When K3La2YTe6 (C2/m) is calculated with PET-OMAD-S (machine-learned potential), the GH is 12.60 GPa, the Young's modulus E in the Hill approximation is 32.41 GPa, the highest Gamma-point phonon wavenumber of the calculated cell is 148.4 cm⁻¹, the E_mix (ref. KLaTe₂ and KYTe₂, both R3̄m) is 0.624 meV/atom, the VRH Poisson's ratio is 0.286 and the isotropic aggregate VP is 2.983 km s⁻¹.
We ran MACE-MPA-0 (machine-learned potential) on Hf2FePd9 (P-3m1) (remark: not the ground state) and found that its GH is 82.77 GPa, its Young's modulus E in the Hill approximation is 215.6 GPa, its highest Gamma-point phonon wavenumber of the calculated cell is 210.9 cm⁻¹, its E_mix (ref. FePd₃ and HfPd₃, both Pm3̄m) is -3.875 meV/atom, its VRH Poisson's ratio is 0.302 and its isotropic aggregate VP is 4.941 km s⁻¹.
When HfTiFe10 (C2/m) is calculated with PET-OMat-S (machine-learned potential), the GH is 64.56 GPa, the Young's modulus E in the Hill approximation is 170.9 GPa, the highest Gamma-point phonon wavenumber of the calculated cell is 293.6 cm⁻¹, the E_mix (ref. TiFe₅ and HfFe₅, both Cmmm) is 6.099 meV/atom, the VRH Poisson's ratio is 0.324 and the isotropic aggregate VP is 5.316 km s⁻¹.
We ran optB88-vdW on LaBrI₂ (Cmcm) and found that its GH is 9.89 GPa, its Young's modulus E in the Hill approximation is 25.64 GPa and its VRH Poisson's ratio is 0.296.
We ran DFT (r2SCAN) on Ru₃AlNi₂ (P3m1) and found that its GH is 121.8 GPa, its Young's modulus E in the Hill approximation is 314.1 GPa, its elastic modulus C11 is 426.1 GPa, its elastic modulus C12 is 160.0 GPa, its elastic modulus C13 is 153.7 GPa and its elastic modulus C33 is 443.4 GPa.
We ran DFT-LDA on Ti₃N₄ (R3̄m) and found that its GH is 86.37 GPa, its Young's modulus E in the Hill approximation is 232.2 GPa, its elastic modulus C11 is 420.0 GPa, its elastic modulus C12 is 220.6 GPa, its elastic modulus C13 is 162.3 GPa and its elastic modulus C33 is 337.0 GPa.
We ran MACE-MPA-0 (machine-learned potential) on Sr₄Pd₃PtAs₄ (C2) and found that its GH is 26.71 GPa, its Young's modulus E in the Hill approximation is 70.06 GPa, its highest Gamma-point phonon wavenumber of the calculated cell is 184.0 cm⁻¹, its E_mix (ref. SrPtAs and SrPdAs, both I41md) is -4.761 meV/atom, its VRH Poisson's ratio is 0.311 and its isotropic aggregate VP is 3.811 km s⁻¹.
When ScMoN₃ (Pmc2₁) is calculated with PET-OMat-S+D3(BJ) (machine-learned potential), the GH is 55.26 GPa, the Young's modulus E in the Hill approximation is 149.2 GPa, the VRH Poisson's ratio is 0.351, the isotropic aggregate VP is 6.815 km s⁻¹, the polycrystalline shear wave velocity is 3.269 km s⁻¹ and the elastic Debye temperature θD is 481.4 K.
We ran SevenNet-l3i5 (machine-learned potential) on SrZnGa2Sn (Imm2) and found that its GH is 11.31 GPa, its Young's modulus E in the Hill approximation is 31.20 GPa, its VRH Poisson's ratio is 0.380, its isotropic aggregate VP is 3.163 km s⁻¹, its polycrystalline shear wave velocity is 1.393 km s⁻¹ and its elastic Debye temperature θD is 163.6 K.
We ran PET-OMat-S (machine-learned potential) on NaAlSe₂ (R3̄m) and found that its GH is 28.88 GPa, its Young's modulus E in the Hill approximation is 71.62 GPa, its elastic modulus C11 is 101.4 GPa, its elastic modulus C12 is 31.92 GPa, its elastic modulus C13 is 19.78 GPa and its elastic modulus C33 is 74.45 GPa.
We ran PET-MAD-S 1.6 (machine-learned potential) on Pb₅C₄Ge (I4̄m2) and found that its GH is 29.59 GPa, its Young's modulus E in the Hill approximation is 77.60 GPa, its elastic modulus C11 is 120.8 GPa, its elastic modulus C12 is 32.41 GPa, its elastic modulus C13 is 54.26 GPa and its elastic modulus C33 is 93.04 GPa.
We ran SevenNet-0 (machine-learned potential) on In4Sb3Se (I-42m) and found that its GH is 8.41 GPa, its Young's modulus E in the Hill approximation is 23.25 GPa, its elastic modulus C11 is 42.72 GPa, its elastic modulus C12 is 28.66 GPa, its elastic modulus C13 is 27.71 GPa and its elastic modulus C33 is 43.80 GPa.
When KAgCdSe2 (P2/c) is calculated with PET-MAD-S 1.6+D3(BJ) (machine-learned potential), the GH is 8.20 GPa, the Young's modulus E in the Hill approximation is 21.76 GPa, the VRH Poisson's ratio is 0.327, the isotropic aggregate VP is 2.546 km s⁻¹, the polycrystalline shear wave velocity is 1.290 km s⁻¹ and the elastic Debye temperature θD is 141.5 K.
When TiZrNi (I4mm) is calculated with SevenNet-0 (machine-learned potential), the GH is 20.95 GPa, the Young's modulus E in the Hill approximation is 59.21 GPa, the elastic modulus C11 is 131.5 GPa, the elastic modulus C12 is 100.6 GPa, the elastic modulus C13 is 101.0 GPa and the elastic modulus C33 is 160.0 GPa.
When InGaSe₂Te (Cm) is calculated with rVV10, the GH is 10.81 GPa, the Young's modulus E in the Hill approximation is 29.15 GPa and the VRH Poisson's ratio is 0.348.
We ran MACE-MPA-0 (machine-learned potential) on BaCuSn2 (R-3m) and found that its GH is 17.96 GPa, its Young's modulus E in the Hill approximation is 46.13 GPa, its elastic modulus C11 is 65.89 GPa, its elastic modulus C12 is 20.36 GPa, its elastic modulus C13 is 23.68 GPa and its elastic modulus C33 is 54.34 GPa.
We ran PET-OMAD-S (machine-learned potential) on CsScTe₂ (C2/c) and found that its GH is 5.06 GPa, its Young's modulus E in the Hill approximation is 12.95 GPa, its highest Gamma-point phonon wavenumber of the calculated cell is 309.2 cm⁻¹, its VRH Poisson's ratio is 0.278, its isotropic aggregate VP is 1.994 km s⁻¹ and its polycrystalline shear wave velocity is 1.105 km s⁻¹.
When MgBeZn2S4 (P3m1) is calculated with SevenNet-0 (machine-learned potential), the GH is 26.74 GPa, the Young's modulus E in the Hill approximation is 70.79 GPa, the elastic modulus C11 is 103.4 GPa, the elastic modulus C12 is 51.18 GPa, the elastic modulus C13 is 41.01 GPa and the elastic modulus C33 is 128.9 GPa.
We ran PET-OMAD-S (machine-learned potential) on In₂BSb₃ (I4̄m2) and found that its GH is 22.42 GPa, its Young's modulus E in the Hill approximation is 59.23 GPa, its elastic modulus C11 is 84.70 GPa, its elastic modulus C12 is 31.95 GPa, its elastic modulus C13 is 43.91 GPa and its elastic modulus C33 is 89.19 GPa.
We ran MEAM (force field) on Mn3CoNi2 (Pmmm) (remark: not the ground state) and found that its GH is 60.00 GPa, its Young's modulus E in the Hill approximation is 160.8 GPa, its VRH Poisson's ratio is 0.341, its isotropic aggregate VP is 5.521 km s⁻¹, its polycrystalline shear wave velocity is 2.715 km s⁻¹ and its elastic Debye temperature θD is 401.0 K.
We ran DFT (PBEsol) on Na₃BiS₄ (I4̄2m) and found that its GH is 4.65 GPa, its Young's modulus E in the Hill approximation is 13.02 GPa, its elastic modulus C11 is 28.34 GPa, its elastic modulus C12 is 20.33 GPa and its elastic modulus C13 is 20.53 GPa.
When CuInSn₂O₆ (R3) is calculated with MACE-MPA-0 (machine-learned potential), the GH is 46.03 GPa, the Young's modulus E in the Hill approximation is 121.5 GPa, the elastic modulus C11 is 236.6 GPa, the elastic modulus C12 is 121.7 GPa, the elastic modulus C13 is 65.11 GPa and the elastic modulus C33 is 121.1 GPa.
We ran PET-OMAD-S (machine-learned potential) on ZrCuAl5 (P4/mmm) and found that its GH is 45.39 GPa, its Young's modulus E in the Hill approximation is 117.7 GPa, its elastic modulus C11 is 163.5 GPa, its elastic modulus C12 is 42.68 GPa, its elastic modulus C13 is 78.80 GPa and its elastic modulus C33 is 141.2 GPa.
When Rb2InScS4 (P-3m1) is calculated with DFT (PBEsol), the GH is 27.77 GPa, the Young's modulus E in the Hill approximation is 70.24 GPa, the elastic modulus C11 is 87.02 GPa, the elastic modulus C12 is 34.32 GPa and the elastic modulus C13 is 27.80 GPa.